Simulation summary

[ωB97M-V//ωB97X-D3(BJ)] gaseous GaMe2(NH3)⁻, in loosely held pieces, anion of: amminedimethylgallium: multiplicity of the most stable spin state = 1
[ωB97M-V//ωB97X-D3(BJ)] gaseous SiOI⁺, cation of: iodooxosilicon: multiplicity of the most stable spin state = 1
[ωB97M-V//ωB97X-D3(BJ)] gaseous ZrCl3⁻, anion of: zirconium trichloride (remark: a ground state's spin is unsure): multiplicity of the most stable spin state = 1
[ωB97M-V//ωB97X-D3(BJ)] gaseous IrF3(NH2), name: amidotrifluoroiridium: multiplicity of the most stable spin state = 4
[ωB97M-V//PBE0-D3(BJ)] gaseous Ir(CH2CHCHCH2)Cp: multiplicity of the electronic ground state = 1
[ωB97M-V//ωB97X-D3(BJ)] gaseous RuH, name: ruthenium monohydride: multiplicity of the most stable spin state = 4
[ωB97M-V//ωB97X-D3(BJ)] gaseous TiH3⁺, rearranged, cation of: titanium trihydride: multiplicity of the most stable spin state = 3
[ωB97M-V//ωB97X-D3(BJ)] gaseous P(tBu)⁻, anion of: (tert-butyl)phosphorus: multiplicity of the most stable spin state = 2
[ωB97M-V//ωB97X-D3(BJ)] gaseous Mn(O2CH)2, name: bis(formato)manganese: multiplicity of the most stable spin state = 6
[ωB97M-V//ωB97X-D3(BJ)] gaseous CoH(CO), name: carbonylhydridocobalt: multiplicity of the most stable spin state = 3
[ωB97M-V//ωB97X-D3(BJ)] gaseous RhCl(PF3)⁺, cation of: chloro(trifluorophosphine)rhodium: multiplicity of the most stable spin state = 2
[ωB97M-V//ωB97X-D3(BJ)] gaseous RuCpCl⁺, cation of: chloro(cyclopentadienyl)ruthenium: multiplicity of the most stable spin state = 2
[ωB97M-V//ωB97X-D3(BJ)] gaseous AsH(NH2)⁻, anion of: amidohydridoarsenic: multiplicity of the most stable spin state = 1
[ωB97M-V//ωB97X-D3(BJ)] gaseous Rh(EtCp)⁺, cation of: (ethylcyclopentadienyl)rhodium: multiplicity of the most stable spin state = 2
[ωB97M-V//PBE0-D3(BJ)] gaseous CI3: multiplicity (2S + 1) of the ground state = 2
[ωB97M-V//ωB97X-D3(BJ)] gaseous Mn(CO)3, name: tricarbonylmanganese: multiplicity of the most stable spin state = 4